| Formula | Symmetry | Case | Functional | Remark | E_surf [J/m^2] |
|---|---|---|---|---|---|
| LaZn2 | Imma | (110) surface, 5.9 Å film | MACE-MPA-0 (machine-learned potential) | - | 1.0 |
| ordered InAs0.8Sb0.2 | R3m | (11-20) surface plane, thickness t = 8.7 Å | LAK | doubtful: it includes the strain energy of another functional's geometry | 0.5 |